Within DFT-LDA, In2BAsSb2 (Pm) (remark: doubtful: it includes the strain energy of another functional's geometry) is found to have a heat of formation of 0.23 eV/atom.
Within DFT (PBEsol), RbThCuS3 (Cmcm) is found to have a heat of formation of -1.51 eV/atom.
HfCuAl (F-43m) was studied in optB88-vdW, where its heat of formation equals -0.29 eV/atom.
Within MACE-MPA-0 (machine-learned potential), MgCdIn4O8 (F-43m) is found to have a heat of formation of -1.81 eV/atom.
Ru2GeSi (Pmn21) was studied in r2SCAN meta-GGA (remark: doubtful: it includes the strain energy of another functional's geometry), where its heat of formation equals -0.39 eV/atom.
Na4PtO4 (I4/m) was studied in r2SCAN meta-GGA (remark: doubtful: it includes the strain energy of another functional's geometry), where its heat of formation equals -1.32 eV/atom.
Within PBE+D3(BJ), ScNbTe4 (P-6m2) is found to have a heat of formation of -0.58 eV/atom.
Within DFT (PBE), HfVO4 (P-4m2) (remark: doubtful: it includes the strain energy of another functional's geometry) is found to have a heat of formation of -2.75 eV/atom.
BiNbTe4 (P21/m) was studied in PBE+D3(BJ), where its heat of formation equals -0.18 eV/atom.
Zn2CdWO6 (Imm2) was studied in DFT (PBEsol), where its heat of formation equals -1.46 eV/atom.
WMoCuAl5 (P4/mmm) was studied in SevenNet-l3i5 (machine-learned potential), where its heat of formation equals -0.20 eV/atom.
Within DFT (PBEsol), Zn4S2SeTe (P3m1) (P3m1 order with 10% unlike pairs) (remark: doubtful: it includes the strain energy of another functional's geometry) is found to have a heat of formation of -0.59 eV/atom.
Within r2SCAN+rVV10, MgZn2O3 (P2/m) (remark: doubtful: it includes the strain energy of another functional's geometry) is found to have a heat of formation of -2.05 eV/atom.
Tl3AsO3 (R3m) was studied in DFT (PBEsol), where its heat of formation equals -0.85 eV/atom.
Within DFT (PBEsol), AuAl (Cmmm) is found to have a heat of formation of -0.32 eV/atom. Measurements on AuAl (phase not stated) find a formation enthalpy of -18.5 kcal/mol (298 K).
MoWTe4 (P-3m1) was studied in rev-vdW-DF2, where its heat of formation equals -0.15 eV/atom.
SnCd2Te3 (I4/mmm) was studied in DFT (PBEsol), where its heat of formation equals -0.27 eV/atom.
Within DFT (PBE), LaPd2Sb2 (P4/nmm) is found to have a heat of formation of -0.86 eV/atom.
Within SevenNet-l3i5+D3(BJ) (machine-learned potential), ordered Hf0.75Zr0.25S2 (P2/m) is found to have a heat of formation of -1.68 eV/atom.
Within SCAN, SrAg4As2 (R-3m) (remark: doubtful: it includes the strain energy of another functional's geometry) is found to have a heat of formation of -0.37 eV/atom.
K3In3Bi2 (P-6m2) was studied in DFT (PBEsol), where its heat of formation equals -0.08 eV/atom.
Mg4CdO5 (I4/mmm) was studied in PW91 (remark: doubtful: it includes the strain energy of another functional's geometry), where its heat of formation equals -2.39 eV/atom.
BiSbTe3 (C2) was studied in SevenNet-l3i5 (machine-learned potential) (remark: doubtful: it relaxed to a cell whose proportions differ from the given one's by over 8%), where its heat of formation equals -0.09 eV/atom.
CrSi4NbN6 (P-3m1) was studied in PET-OMat-S (machine-learned potential), where its heat of formation equals -0.32 eV/atom.